DFT results

At the r2SCAN level, the fluorine-vacancy pair (F_Te–V_Cd) in zinc blende cadmium telluride (minimum-energy configuration at every charge state) (remark: not checked against measurements) shows a lowest principal elastic dipole moment at charge +1 and EF = Ev (positive sign: defect expands the lattice) of -7.3 eV, an intermediate principal value of the elastic dipole tensor (positive = expansive) for charge state +1, Fermi level at the VBM of 0.1 eV and an elastic dipole tensor, max. principal value (q = +1, EF at VBM, > 0 for expansion) of 1.8 eV. According to HSE06, the magnesium-vacancy pair (Mg_Ga–V_P) in zinc blende gallium(III) phosphide (minimum-energy configuration at every charge state) (remark: not checked against measurements) has a lowest principal elastic dipole moment at charge -1 and EF = Ev (positive sign: defect expands the lattice) of -10.7 eV, an intermediate principal value of the elastic dipole tensor (positive = expansive) for charge state -1, Fermi level at the VBM of -8.8 eV and an elastic dipole tensor, max. principal value (q = -1, EF at VBM, > 0 for expansion) of -0.2 eV. According to DD-r2SCAN, F on O's site next to Y on Ti's site in anatase TiO2 (I41/amd) (in its lowest form at each charge) (remark: not checked against measurements) has a lowest principal value of the force dipole tensor at defect charge q = 0 (positive when it dilates the crystal) of 18.1 eV, a second-largest principal component of the elastic dipole tensor for charge state 0 (positive if the defect expands the lattice) of 20.0 eV and a largest eigenvalue of the defect force-dipole tensor at charge 0 (positive when the defect expands the lattice) of 26.8 eV. At the DD-r2SCAN level, Mn on Ga's site next to interstitial N in wurtzite GaN (P63mc) (in its lowest form at each charge) (remark: not checked against measurements) shows a lowest principal elastic dipole moment at charge -1 and EF = Ev (positive sign: defect expands the lattice) of 13.2 eV, an intermediate principal value of the elastic dipole tensor (positive = expansive) for charge state -1, Fermi level at the VBM of 14.9 eV and an elastic dipole tensor, max. principal value (q = -1, EF at VBM, > 0 for expansion) of 17.1 eV. At the HSE06 level, the magnesium-oxygen pair (Mg_Si–Oᵢ) in 4H-silicon carbide (P6₃mc, #186) (minimum-energy configuration at every charge state) (remark: not checked against measurements) shows a lowest principal elastic dipole moment at charge -2 and EF = Ev (positive sign: defect expands the lattice) of 15.3 eV, an intermediate principal value of the elastic dipole tensor (positive = expansive) for charge state -2, Fermi level at the VBM of 24.2 eV and an elastic dipole tensor, max. principal value (q = -2, EF at VBM, > 0 for expansion) of 35.8 eV. According to HSEsol, Al on Ge's site next to F on O's site in alpha-quartz GeO2 (P3121) (in its lowest form at each charge) (remark: not checked against measurements) has a lowest principal value of the force dipole tensor at defect charge q = 0 (positive when it dilates the crystal) of -0.7 eV, a second-largest principal component of the elastic dipole tensor for charge state 0 (positive if the defect expands the lattice) of 0.6 eV and a largest eigenvalue of the defect force-dipole tensor at charge 0 (positive when the defect expands the lattice) of 3.1 eV. At the r2SCAN level, the gallium-gallium pair (Ga_Mg–Ga_Mg) in magnesia (MgO) (Fm3̄m, #225) (minimum-energy configuration at every charge state) (remark: the pair may not be bound; not checked against measurements) shows a lowest principal elastic dipole moment at charge -2 and EF = Ev (positive sign: defect expands the lattice) of 25.6 eV, an intermediate principal value of the elastic dipole tensor (positive = expansive) for charge state -2, Fermi level at the VBM of 29.3 eV and an elastic dipole tensor, max. principal value (q = -2, EF at VBM, > 0 for expansion) of 35.4 eV. According to HSE06, Cr on Ga's site in CuAu-I ordered InGaAs2 (P-4m2) (an ordered alloy, in its lowest form at each charge) (remark: not checked against measurements) has a lowest principal value of the force dipole tensor at defect charge q = 0 (positive when it dilates the crystal) of -2.3 eV, a second-largest principal component of the elastic dipole tensor for charge state 0 (positive if the defect expands the lattice) of -1.8 eV and a largest eigenvalue of the defect force-dipole tensor at charge 0 (positive when the defect expands the lattice) of 4.4 eV. According to HSE06, Li on Be's site next to Li on Be's site in wurtzite BeO (P63mc) (in its lowest form at each charge) (remark: not checked against measurements) has a lowest principal elastic dipole moment at charge -1 and EF = Ev (positive sign: defect expands the lattice) of 5.0 eV, an intermediate principal value of the elastic dipole tensor (positive = expansive) for charge state -1, Fermi level at the VBM of 18.9 eV and an elastic dipole tensor, max. principal value (q = -1, EF at VBM, > 0 for expansion) of 19.1 eV. At the DD-r2SCAN level, vanadium (V, which isn't a vacancy) on Al's site in rhombohedral LaAlO3 (R-3c) (in its lowest form at each charge) (remark: rough, as the host's stress is far from linear; the supercell may bias an open shell's anisotropy; not checked against measurements) shows a lowest principal value of the force dipole tensor at defect charge q = 0 (positive when it dilates the crystal) of 7.1 eV, a second-largest principal component of the elastic dipole tensor for charge state 0 (positive if the defect expands the lattice) of 9.3 eV and a largest eigenvalue of the defect force-dipole tensor at charge 0 (positive when the defect expands the lattice) of 9.3 eV. According to r2SCAN, the beryllium-lithium pair (Be_Al–Li_Al) in wurtzite aluminum nitride (minimum-energy configuration at every charge state) (remark: the pair may not be bound; not checked against measurements) has a lowest principal elastic dipole moment at charge -2 and EF = Ev (positive sign: defect expands the lattice) of -12.4 eV, an intermediate principal value of the elastic dipole tensor (positive = expansive) for charge state -2, Fermi level at the VBM of 6.7 eV and an elastic dipole tensor, max. principal value (q = -2, EF at VBM, > 0 for expansion) of 8.0 eV. At the DD-r2SCAN level, an osmium dopant on a tin site (Os_Sn) in tetragonal rutile stannic oxide (minimum-energy configuration at every charge state) (remark: the supercell may bias an open shell's anisotropy; not checked against measurements) shows a lowest principal value of the force dipole tensor at defect charge q = 0 (positive when it dilates the crystal) of -5.4 eV, a second-largest principal component of the elastic dipole tensor for charge state 0 (positive if the defect expands the lattice) of -4.8 eV and a largest eigenvalue of the defect force-dipole tensor at charge 0 (positive when the defect expands the lattice) of -2.0 eV. At the HSE06 level, the selenium-chlorine pair (Se_Si–Clᵢ) in diamond cubic silicon (minimum-energy configuration at every charge state) shows a lowest principal value of the force dipole tensor at defect charge q = 0 (positive when it dilates the crystal) of 4.0 eV, a second-largest principal component of the elastic dipole tensor for charge state 0 (positive if the defect expands the lattice) of 4.8 eV and a largest eigenvalue of the defect force-dipole tensor at charge 0 (positive when the defect expands the lattice) of 29.7 eV. According to r2SCAN, the germanium-lanthanum pair (Ge_Al–La_Al) in α-aluminum oxide (R3̄c, #167) (minimum-energy configuration at every charge state) (remark: the supercell may bias an open shell's anisotropy; not checked against measurements) has a lowest principal elastic dipole moment at charge +2 and EF = Ev (positive sign: defect expands the lattice) of 29.8 eV, an intermediate principal value of the elastic dipole tensor (positive = expansive) for charge state +2, Fermi level at the VBM of 31.7 eV and an elastic dipole tensor, max. principal value (q = +2, EF at VBM, > 0 for expansion) of 34.2 eV. According to r2SCAN, the strontium-vacancy pair (Sr_Zr–V_O) in monoclinic zirconium dioxide (minimum-energy configuration at every charge state) (remark: not checked against measurements) has a lowest principal elastic dipole moment at charge -2 and EF = Ev (positive sign: defect expands the lattice) of 5.4 eV, an intermediate principal value of the elastic dipole tensor (positive = expansive) for charge state -2, Fermi level at the VBM of 12.9 eV and an elastic dipole tensor, max. principal value (q = -2, EF at VBM, > 0 for expansion) of 20.9 eV. At the DD-r2SCAN level, the gallium-sulfur pair (Ga_Si–S_O) in alpha-quartz silicon dioxide (minimum-energy configuration at every charge state) (remark: not checked against measurements) shows a lowest principal elastic dipole moment at charge -1 and EF = Ev (positive sign: defect expands the lattice) of 3.2 eV, an intermediate principal value of the elastic dipole tensor (positive = expansive) for charge state -1, Fermi level at the VBM of 5.4 eV and an elastic dipole tensor, max. principal value (q = -1, EF at VBM, > 0 for expansion) of 13.0 eV. According to HSE06, the zirconium-zirconium pair (Zr_Sc–Zr_Sc) in cubic scandia (minimum-energy configuration at every charge state) (remark: the supercell may bias an open shell's anisotropy; not checked against measurements) has a lowest principal elastic dipole moment at charge -1 and EF = Ev (positive sign: defect expands the lattice) of 6.8 eV, an intermediate principal value of the elastic dipole tensor (positive = expansive) for charge state -1, Fermi level at the VBM of 9.9 eV and an elastic dipole tensor, max. principal value (q = -1, EF at VBM, > 0 for expansion) of 12.1 eV. According to r2SCAN, the nitrogen-silicon pair (N_O–Si_La) in A-lanthana (minimum-energy configuration at every charge state) (remark: not checked against measurements) has a lowest principal elastic dipole moment at charge -2 and EF = Ev (positive sign: defect expands the lattice) of 2.3 eV, an intermediate principal value of the elastic dipole tensor (positive = expansive) for charge state -2, Fermi level at the VBM of 4.9 eV and an elastic dipole tensor, max. principal value (q = -2, EF at VBM, > 0 for expansion) of 9.7 eV. According to HSE06, interstitial Mo in HfSiO4 (I41/amd) (in the lowest form on its migration path) (remark: the supercell may bias an open shell's anisotropy; not checked against measurements) has a lowest principal elastic dipole moment at charge +2 and EF = Ev (positive sign: defect expands the lattice) of 12.4 eV, an intermediate principal value of the elastic dipole tensor (positive = expansive) for charge state +2, Fermi level at the VBM of 12.9 eV and an elastic dipole tensor, max. principal value (q = +2, EF at VBM, > 0 for expansion) of 26.1 eV. At the r2SCAN level, Al on Si's site next to O on N's site in Si2N2O (Cmc21) (in its lowest form at each charge) (remark: not checked against measurements) shows a lowest principal value of the force dipole tensor at defect charge q = 0 (positive when it dilates the crystal) of 0.1 eV, a second-largest principal component of the elastic dipole tensor for charge state 0 (positive if the defect expands the lattice) of 2.7 eV and a largest eigenvalue of the defect force-dipole tensor at charge 0 (positive when the defect expands the lattice) of 5.5 eV. At the DD-r2SCAN level, the calcium-germanium pair (Ca_Ga–Ge_Ga) in β-gallium(III) oxide (C2/m, #12) (minimum-energy configuration at every charge state) (remark: the supercell may bias an open shell's anisotropy; not checked against measurements) shows a lowest principal elastic dipole moment at charge +1 and EF = Ev (positive sign: defect expands the lattice) of 11.5 eV, an intermediate principal value of the elastic dipole tensor (positive = expansive) for charge state +1, Fermi level at the VBM of 15.0 eV and an elastic dipole tensor, max. principal value (q = +1, EF at VBM, > 0 for expansion) of 18.7 eV. At the DD-r2SCAN level, C on As's site next to a vacancy of B in cubic BAs (F-43m) (in its lowest form at each charge) (remark: the spin is unsure; not checked against measurements) shows a lowest principal elastic dipole moment at charge -1 and EF = Ev (positive sign: defect expands the lattice) of -16.3 eV, an intermediate principal value of the elastic dipole tensor (positive = expansive) for charge state -1, Fermi level at the VBM of -16.3 eV and an elastic dipole tensor, max. principal value (q = -1, EF at VBM, > 0 for expansion) of -0.1 eV. At the r2SCAN level, rhodium on a lattice site (Rh_Ti) in hexagonal close-packed titanium (remark: the same calculation in PBEsol missed its lab check) shows an algebraically smallest eigenvalue of Pij, the elastic dipole tensor (positive if the crystal expands) of -5.4 eV, a P2, elastic dipole tensor eigenvalue with P1 ≤ P2 ≤ P3 (positive for expansion) of -3.9 eV and a P1 (elastic dipole principal values ordered P1 ≥ P2 ≥ P3, positive for dilatation of the crystal) of -3.9 eV. At the r2SCAN level, the magnesium-zirconium pair (Mg_Hf–Zr_Hf) in o-hafnia (Pca2₁, #29) (minimum-energy configuration at every charge state) (remark: not checked against measurements) shows a lowest principal elastic dipole moment at charge -2 and EF = Ev (positive sign: defect expands the lattice) of 0.3 eV, an intermediate principal value of the elastic dipole tensor (positive = expansive) for charge state -2, Fermi level at the VBM of 5.6 eV and an elastic dipole tensor, max. principal value (q = -2, EF at VBM, > 0 for expansion) of 7.6 eV. At the HSE06 level, the vacancy-fluorine pair (V_Ge–Fᵢ) in alpha-germanium (minimum-energy configuration at every charge state) shows a lowest principal value of the force dipole tensor at defect charge q = 0 (positive when it dilates the crystal) of -12.8 eV, a second-largest principal component of the elastic dipole tensor for charge state 0 (positive if the defect expands the lattice) of 0.3 eV and a largest eigenvalue of the defect force-dipole tensor at charge 0 (positive when the defect expands the lattice) of 7.2 eV. At the r2SCAN level, the beryllium-vacancy pair (Be_Zn–V_Zn) in cubic zinc sulphide (lowest-energy structure on the migration pathway) (remark: not checked against measurements) shows a lowest principal elastic dipole moment at charge -2 and EF = Ev (positive sign: defect expands the lattice) of -10.3 eV, an intermediate principal value of the elastic dipole tensor (positive = expansive) for charge state -2, Fermi level at the VBM of -9.8 eV and an elastic dipole tensor, max. principal value (q = -2, EF at VBM, > 0 for expansion) of -8.9 eV. At the DD-r2SCAN level, Ge on In's site next to N on O's site in bixbyite In2O3 (Ia-3) (in its lowest form at each charge) (remark: the supercell may bias an open shell's anisotropy; not checked against measurements) shows a lowest principal elastic dipole moment at charge +3 and EF = Ev (positive sign: defect expands the lattice) of -2.4 eV, an intermediate principal value of the elastic dipole tensor (positive = expansive) for charge state +3, Fermi level at the VBM of 3.7 eV and an elastic dipole tensor, max. principal value (q = +3, EF at VBM, > 0 for expansion) of 11.5 eV. At the DD-r2SCAN level, As on C's site next to Be on C's site in C (Fd-3m) (in its lowest form at each charge) shows a lowest principal value of the force dipole tensor at defect charge q = 0 (positive when it dilates the crystal) of 22.8 eV, a second-largest principal component of the elastic dipole tensor for charge state 0 (positive if the defect expands the lattice) of 45.0 eV and a largest eigenvalue of the defect force-dipole tensor at charge 0 (positive when the defect expands the lattice) of 45.0 eV. According to HSE06, the carbon-sulfur pair (C_N–S_N) in boron nitride (BN) (F4̄3m, #216) (minimum-energy configuration at every charge state) (remark: not checked against measurements) has a lowest principal elastic dipole moment at charge +1 and EF = Ev (positive sign: defect expands the lattice) of 20.7 eV, an intermediate principal value of the elastic dipole tensor (positive = expansive) for charge state +1, Fermi level at the VBM of 30.1 eV and an elastic dipole tensor, max. principal value (q = +1, EF at VBM, > 0 for expansion) of 31.5 eV. At the r2SCAN level, N on As's site next to Sn on Ga's site in zinc-blende GaAs (F-43m) (in its lowest form at each charge) shows a lowest principal value of the force dipole tensor at defect charge q = 0 (positive when it dilates the crystal) of -8.4 eV, a second-largest principal component of the elastic dipole tensor for charge state 0 (positive if the defect expands the lattice) of -8.4 eV and a largest eigenvalue of the defect force-dipole tensor at charge 0 (positive when the defect expands the lattice) of -1.2 eV. At the HSE06 level, a gallium dopant on a phosphorus site (Ga_P) in zinc blende indium(III) phosphide (minimum-energy configuration at every charge state) (remark: the spin is unsure) shows a lowest principal value of the force dipole tensor at defect charge q = 0 (positive when it dilates the crystal) of 2.5 eV, a second-largest principal component of the elastic dipole tensor for charge state 0 (positive if the defect expands the lattice) of 3.4 eV and a largest eigenvalue of the defect force-dipole tensor at charge 0 (positive when the defect expands the lattice) of 7.9 eV. According to DD-r2SCAN, the aluminum-germanium pair (Al_Y–Ge_Y) in cubic yttria (Ia3̄, #206) (minimum-energy configuration at every charge state) (remark: not checked against measurements) has a lowest principal elastic dipole moment at charge -1 and EF = Ev (positive sign: defect expands the lattice) of -11.2 eV, an intermediate principal value of the elastic dipole tensor (positive = expansive) for charge state -1, Fermi level at the VBM of -7.0 eV and an elastic dipole tensor, max. principal value (q = -1, EF at VBM, > 0 for expansion) of -4.5 eV.